DFT results

Q: What does DD-r²SCANH with spin-orbit coupling give for Mg2CdSe3 (space group No. 15)?
A: The excess of the least direct gap over the band gap by DD-r2SCANH is 0.00 eV.

Q: What does DD-r²SCANH with spin-orbit coupling give for Al4Sb3As (space group P-43m)?
A: The excess of the least direct gap over the band gap by DD-r2SCANH is 0.15 eV.

Task: estimate the DD-r²SCANH with spin-orbit coupling result for CaGa2Te4 (space group No. 66).
Answer: excess of the least direct gap over the band gap by DD-r2SCANH 0.27 eV

Q: What does DD-r²SCANH with spin-orbit coupling give for KLiSe2O7 (space group No. 2)?
A: The excess of the least direct gap over the band gap by DD-r2SCANH is 0.00 eV.

Task: estimate the DD-r²SCANH with spin-orbit coupling result for bismuth orthoborate (space group No. 14).
Answer: excess of the least direct gap over the band gap by DD-r2SCANH 0.08 eV

Task: estimate the DD-r²SCANH with spin-orbit coupling result for AgCdInSe3 (space group No. 20).
Answer: excess of the least direct gap over the band gap by DD-r2SCANH 0.00 eV

Task: estimate the DD-r²SCANH with spin-orbit coupling result for BaZnGaF7 (space group P21/c).
Answer: excess of the least direct gap over the band gap by DD-r2SCANH 0.02 eV

Q: What does DD-r²SCANH with spin-orbit coupling give for KNbOI4 (space group C2)?
A: The excess of the least direct gap over the band gap by DD-r2SCANH is 0.00 eV.

Task: estimate the DD-r²SCANH with spin-orbit coupling result for ZnSiAsP (space group No. 24).
Answer: excess of the least direct gap over the band gap by DD-r2SCANH 0.08 eV

Q: What does DD-r²SCANH with spin-orbit coupling give for AgAl5Se8 (space group No. 216)?
A: The excess of the least direct gap over the band gap by DD-r2SCANH is 0.00 eV.

Task: estimate the DD-r²SCANH result for potassium trivanadate (space group No. 11).
Answer: excess of the least direct gap over the band gap by DD-r2SCANH 0.16 eV

Q: What does DD-r²SCANH with spin-orbit coupling give for Rb2SrBr4 (space group No. 64)?
A: The excess of the least direct gap over the band gap by DD-r2SCANH is 0.00 eV.

Task: estimate the DD-r²SCANH with spin-orbit coupling result for Ag2HgSiTeS3 (space group No. 8).
Answer: excess of the least direct gap over the band gap by DD-r2SCANH 0.21 eV

Q: What does DD-r²SCANH with spin-orbit coupling give for BaVN2 (space group No. 64)?
A: The excess of the least direct gap over the band gap by DD-r2SCANH is 0.17 eV.

Task: estimate the DD-r²SCANH with spin-orbit coupling result for In6WO12 (space group No. 148).
Answer: excess of the least direct gap over the band gap by DD-r2SCANH 0.00 eV

Q: What does DD-r²SCANH with spin-orbit coupling give for Ga4Al2O9 (space group No. 12)?
A: The excess of the least direct gap over the band gap by DD-r2SCANH is 0.03 eV.

Task: estimate the DD-r²SCANH with spin-orbit coupling result for Mg2HgCdSe4 (space group No. 121).
Answer: excess of the least direct gap over the band gap by DD-r2SCANH 0.00 eV

Task: estimate the DD-r²SCANH with spin-orbit coupling result for Ba3V2S8 (space group R-3m).
Answer: excess of the least direct gap over the band gap by DD-r2SCANH 0.23 eV

Q: What does DD-r²SCANH with spin-orbit coupling give for Cu2CdSiSe2S2 (space group C2)?
A: The excess of the least direct gap over the band gap by DD-r2SCANH is 0.00 eV.

Task: estimate the DD-r²SCANH with spin-orbit coupling result for YTa3O9 (space group No. 11).
Answer: excess of the least direct gap over the band gap by DD-r2SCANH 0.14 eV

Task: estimate the DD-r²SCANH with spin-orbit coupling result for ordered Cd0.25Zn0.75Te (space group No. 121).
Answer: excess of the least direct gap over the band gap by DD-r2SCANH 0.00 eV

Q: What does DD-r²SCANH with spin-orbit coupling give for In2AlAs3 (space group No. 119)?
A: The excess of the least direct gap over the band gap by DD-r2SCANH is 0.00 eV.

Q: What does DD-r²SCANH with spin-orbit coupling give for Cs3Ca2F7 (space group No. 139)?
A: The excess of the least direct gap over the band gap by DD-r2SCANH is 0.07 eV.

Q: What does DD-r²SCANH with spin-orbit coupling give for ZrMo2O8 (space group C2/c)?
A: The excess of the least direct gap over the band gap by DD-r2SCANH is 0.09 eV.

Q: What does DD-r²SCANH with spin-orbit coupling give for cubic strontium stannate (space group No. 221)?
A: The excess of the least direct gap over the band gap by DD-r2SCANH is 0.81 eV.

Task: estimate the DD-r²SCANH with spin-orbit coupling result for Na2ZnSiS4 (space group No. 82).
Answer: excess of the least direct gap over the band gap by DD-r2SCANH 0.00 eV

Task: estimate the DD-r²SCANH with spin-orbit coupling result for Ruddlesden-Popper strontium orthotitanate.
Answer: excess of the least direct gap over the band gap by DD-r2SCANH 0.16 eV

Task: estimate the DD-r²SCANH with spin-orbit coupling result for ZnScGaO4 (space group R3m).
Answer: excess of the least direct gap over the band gap by DD-r2SCANH 0.00 eV

Task: estimate the DD-r²SCANH with spin-orbit coupling result for SnS (space group Pnma).
Answer: excess of the least direct gap over the band gap by DD-r2SCANH 0.31 eV

Q: What does DD-r²SCANH with spin-orbit coupling give for Ca2Hf3O8 (space group No. 12)?
A: The excess of the least direct gap over the band gap by DD-r2SCANH is 0.14 eV.

Q: What does DD-r²SCANH with spin-orbit coupling give for Zn3Ta2O8 (space group No. 15)?
A: The excess of the least direct gap over the band gap by DD-r2SCANH is 0.01 eV.

Q: What does DD-r²SCANH with spin-orbit coupling give for 1T-tin diselenide?
A: The excess of the least direct gap over the band gap by DD-r2SCANH is 0.62 eV.